Calculated properties

monoclinic TiGe2O6 (space group C2), (001) slab, 11.6 Å thick film by PBEsol -> surface formation energy 0.71 J m⁻²
orthorhombic IrPt (space group Pmmn), (010) slab, 9.6 Å thick film by MACE-MPA-0 (machine-learned potential) -> surface formation energy 2.41 J m⁻²
trigonal In2GaAs3 (space group P3m1), (11-20) slab, 8.6 Å thick film by r²SCAN+D3(BJ) (remark: doubtful: it includes the strain energy of another functional's geometry) -> surface formation energy 0.67 J m⁻²
rhombohedral ordered InP0.4As0.2Sb0.4 (space group R3m), (11-20) slab, 8.7 Å thick film by WC (remark: doubtful: it includes the strain energy of another functional's geometry) -> surface formation energy 0.46 J m⁻²
tetragonal K2NaCl3 (space group I4/mmm), (110) slab, 6.2 Å thick film by LDA (remark: doubtful: it includes the strain energy of another functional's geometry) -> surface formation energy 0.20 J m⁻²
PtCu2 (space group P21/m), (010) surface, 6.7 Å film by r2SCAN -> surface formation energy 1.91 J m⁻²
hcp ruthenium (space group P6_3/mmc), (0001) slab, 8.6 Å thick film by PET-MAD-S 1.6 (machine-learned potential) -> surface formation energy 2.75 J m⁻²
monoclinic CdSb4 (space group P2_1/c), (001) slab, 4.5 Å thick film by RPBE (remark: doubtful: it includes the strain energy of another functional's geometry) -> surface formation energy 0.22 J m⁻²
trigonal InBP2 (space group P3m1), (11-20) slab, 5.5 Å thick film by PBE -> surface formation energy 0.18 J m⁻²
tetragonal Fe4Co (space group I4/mmm), (001) slab, 7.0 Å thick film by EAM (force field) -> surface formation energy 1.66 J m⁻²
orthorhombic CoFe (space group Cmmm), (010) slab, 4.0 Å thick film by PBE -> surface formation energy 2.19 J m⁻²
NiAs-type PtSn, (11-20) slab, 6.2 Å thick film by MACE-MPA-0 (machine-learned potential) -> surface formation energy 0.91 J m⁻²
rhombohedral Y2O3 (yttrium oxide) (space group R-3c), (0001) slab, 10.0 Å thick film by LDA (remark: doubtful: it includes the strain energy of another functional's geometry) -> surface formation energy 1.74 J m⁻²; vs experimental value: Y2O3 (cubic, Ia-3): mean surface energy 1.66 J/m² (surface enthalpy)
orthorhombic HfSiO4 (hafnium silicate) (space group Cmmm), (010) slab, 16.3 Å thick film by PBEsol -> surface formation energy 1.42 J m⁻²
GaTaO4 (space group I41/amd), (110) surface, 4.5 Å film by PET-MAD-S 1.6 (machine-learned potential) -> surface formation energy 1.08 J m⁻²
δ-WN (space group P-6m2), (11-20) surface, 5.7 Å film by PBE -> surface formation energy 1.65 J m⁻²
orthorhombic LiSr2Ge3 (space group Pnnm), (010) slab, 11.7 Å thick film by r2SCAN (remark: doubtful: it includes the strain energy of another functional's geometry) -> surface formation energy 0.40 J m⁻²
rock-salt silver chloride, (001) slab, 16.8 Å thick film by r2SCAN (remark: doubtful: it includes the strain energy of another functional's geometry) -> surface formation energy 0.25 J m⁻²
InAl2Sb3 (space group P3m1), (11-20) surface, 8.9 Å film by PBE+D3 (remark: doubtful: it includes the strain energy of another functional's geometry) -> surface formation energy 0.59 J m⁻²
monoclinic CoAl6 (space group C2/m), (100) slab, 4.3 Å thick film by EAM (force field) -> surface formation energy 1.62 J m⁻²
IrCoGeSi (space group P21), (100) surface, 9.3 Å film by PET-OMat-S (machine-learned potential) -> surface formation energy 1.39 J m⁻²
hexagonal In2CO (space group P-6m2), (11-20) slab, 3.9 Å thick film by PET-OMAD-S (machine-learned potential) -> surface formation energy 0.79 J m⁻²
TiTaO4 (space group I41md), (110) surface, 4.8 Å film by PET-OMat-S (machine-learned potential) -> surface formation energy 0.97 J m⁻²
orthorhombic PtPb4 (space group Ccce), (001) slab, 10.0 Å thick film by PET-OMAD-S (machine-learned potential) -> surface formation energy 0.59 J m⁻²